[r2SCAN+rVV10] rhombohedral Ba3W2O9(01-12)/zinc-blende zinc telluride (110): work of separation = 0.506 J/m², shortest distance across = 1.99 Å, interface dipole = -1.14 eV
[r2SCAN+rVV10] hexagonal beryllium oxide (11-20)/trigonal cadmium metaarsenate (10-11): work of separation = 1.26 J/m², shortest distance across = 1.63 Å, interface dipole = -0.590 eV
[r2SCAN+rVV10] cubic antiperovskite Ca3PN(100)/rhombohedral barium hexafluorogermanate (11-20): work of separation = 0.460 J/m², shortest distance across = 2.33 Å, interface dipole = 0.0921 eV
[r2SCAN+rVV10] orthorhombic potassium trisulfide (010)/monoclinic bismuth vanadate (010): work of separation = 0.654 J/m², shortest distance across = 2.63 Å, interface dipole = -0.986 eV
[r2SCAN+rVV10] Pm-3m CsBr(110) on Pn-3m Cu2O(110), fit 2: work of separation = 0.792 J/m², shortest distance across = 2.30 Å, interface dipole = -1.43 eV
[r2SCAN+rVV10] tetragonal tin(101)/tetragonal tantalum phosphide (101): work of separation = 1.98 J/m², shortest distance across = 2.64 Å, contact potential = -0.634 eV
[r2SCAN+rVV10] R-3m NaInS2(10-14) on R-3 SbI3(01-12): work of separation = 0.309 J/m², shortest distance across = 2.71 Å, interface dipole = -0.498 eV
[r2SCAN+rVV10] tetragonal Mo3B2(110)/hexagonal chromium aluminum carbide (10-10): work of separation = 3.13 J/m², shortest distance across = 2.22 Å, contact potential = 0.452 eV